Calculations on ordered MnIr2Ga0.5Al0.5 (P4/mmm) with r²SCAN+rVV10 yield a lowest Γ-point phonon frequency excluding acoustic modes (imaginary reported as negative) of 95.64 1/cm.
With r2SCAN meta-GGA, we obtain for Cd3Al2O6 (R3m) a Hill-averaged shear modulus GH of 17.00 GPa, a Young's modulus E in the Hill approximation of 49.10 GPa, an elastic stiffness coefficient c11 of 163.0 GPa, an elastic stiffness coefficient c12 of 128.4 GPa and an elastic stiffness coefficient c13 of 112.7 GPa.
With HSE06 hybrid DFT, we obtain for GaBr2 (P-3m1) a calculated energy band gap of 0.00 eV.
Calculations on ordered Rb0.5Na2.5As (Immm) with WC yield a V/N of 31.7 Å^3/atom.
With SevenNet-l3i5+D3(BJ) (machine-learned potential), we obtain for In6GaSb7 (R3) a ΔEf of -0.04 eV atom⁻¹.
With r2SCAN meta-GGA, we obtain for Ba2SnAl (R3m) a ΔEf of -0.45 eV atom⁻¹.
With vdW-DF2, we obtain for BSeS (P-1) an average electron effective mass of 2.07 m₀.
With DFT-LDA, we obtain for MoTiS2Te2 (P-6m2) a magnetization M of 0.02 Bohr magnetons per atom.
With r2SCAN meta-GGA, we obtain for Al3Se3S (R-3m) a DOS within ~0.4 eV of EF of 0.251 states/eV per atom, a Hill-averaged shear modulus GH of 23.42 GPa, a Young's modulus E in the Hill approximation of 63.55 GPa, an elastic stiffness coefficient c11 of 108.4 GPa, an elastic stiffness coefficient c12 of 55.29 GPa and an elastic stiffness coefficient c13 of 52.99 GPa.
Calculations on Cs2CrF2I4 (I4/mmm) with GGA-PBEsol yield a DOS within ~0.2 eV of EF of 0.942 states/eV per atom, a spin polarisation near the Fermi level of 71.97 % and a maximum spin magnetic moment on a single atom of 2.325 Bohr magnetons.
With GGA-PBEsol, we obtain for Mn3Fe7Co2Pd2 (P4mm) (with the lattice vectors of Mn3Fe7Pt2Pd2) (remark: doubtful: the cells may be in different spin or electronic states, so their differences needn't come from the stated change) a maximum spin magnetic moment on a single atom of 2.987 Bohr magnetons.
Calculations on U3ReO12 (Im-3m) (ε_biax = +1.5% in the (110) plane) with GGA-PBEsol yield a ρ_calc of 6.723 g/cm³, a mean NN distance of 1.968 Å, a minimum first-shell coordination distance d_min of Re of 1.863 Å, a longest Re–neighbour distance in the first coordination sphere of 1.921 Å and a perpendicular strain ε⊥ along the (110) normal of -1.537 %.
With GGA-PBEsol, we obtain for In2Au2Sn3 (I4/mmm) a ΔEf of -0.06 eV atom⁻¹.
Calculations on GaNbO4 (C2/m) (+1.5% uniaxial strain along [100]) with GGA-PBEsol (remark: doubtful) yield a directionally averaged hole effective mass (harmonic mean) of 2.513 m₀.
Calculations on Cs2NaTiCl6 (Fm-3m) (at 3 GPa) with GGA-PBEsol (remark: doubtful: the average over energy may be far from the value at the Fermi level itself, and can even change the other way) yield a DOS within ~0.2 eV of EF of 0.675 states/eV per atom.
With SevenNet-l3i5 (machine-learned potential), we obtain for LaAg3Sb2 (P-3m1) a lowest Γ-point phonon frequency excluding acoustic modes (imaginary reported as negative) of 36.69 1/cm.
With MACE-MPA-0 (machine-learned potential), we obtain for ordered AgCNTe0.75S0.25 (Pm) (ε_biax = +1.5% in the (001) plane) an elastic strain energy of 0.940 meV per atom and an average in-plane stress (σxx + σyy)/2 (tensile > 0) of 0.373 GPa.
With r2SCAN meta-GGA, we obtain for YGaO3 (Pm-3m) a V/N of 11.0 Å^3/atom.
Calculations on TaSSe (R3m) (with the lattice vectors of ReSSe) with rev-vdW-DF2 yield a mean NN distance of 2.480 Å and a mean bond length between the Ta site and its 6 nearest neighbours of 2.502 Å.
With r2SCAN meta-GGA, we obtain for ordered Ga0.625Al0.375P (Amm2) a ρ_calc of 3.455 g/cm³, a mean NN distance of 2.363 Å, a unit cell dimension a of 3.862 Å, a unit-cell parameter b of 15.44 Å, a lattice constant c of 10.92 Å and a mean bond length between the P site and its 4 nearest neighbours of 2.364 Å.
Calculations on Nb2MoO8 (Cmm2) (ε_biax = +1% in the (001) plane) with WC yield a directionally averaged hole effective mass (harmonic mean) of 2.318 m₀, an elastic strain energy of 4.158 meV per atom and an average in-plane stress (σxx + σyy)/2 (tensile > 0) of 4.721 GPa.
With GGA-PBEsol, we obtain for Zn6STe5 (P3m1) (+3% (10-10) biaxial strain, out-of-plane dimension fixed) a calculated energy band gap of 0.31 eV.
Calculations on Ba2CuOsO6 (I4/m) (-3% biaxial strain in the (001) plane) with GGA-PBEsol yield a unit cell dimension a of 5.418 Å, a lattice constant c of 8.974 Å, a ρ_calc of 7.873 g/cm³, a mean NN distance of 2.080 Å, a minimum first-shell coordination distance d_min of O of 1.902 Å and a longest O–neighbour distance in the first coordination sphere of 1.980 Å.
Calculations on Fe2TeS6 (P42/mnm) (at 20 GPa) with GGA-PBEsol yield a DOS within ~0.4 eV of EF of 0.631 states/eV per atom, a spin polarisation near the Fermi level of -11.31 % and a maximum spin magnetic moment on a single atom of 0.841 Bohr magnetons.